Computed values

## adsorbate-free Si(001)-(2x1), band of the antisymmetric C-H stretch of CH3 bonded to Si (2 modes per cell) at the reacting site after the step SiH3CH3(g) → SiH2CH3* + H* (at the two atoms of one dimer (bare Si and bare Si)), 2.4 nm² cell
GGA-PBEsol results
remark: not checked against measurements; the product may have lower forms; rough, from few k-points
infrared intensity (per cell, summed over both in-plane directions): 3.6 km/mol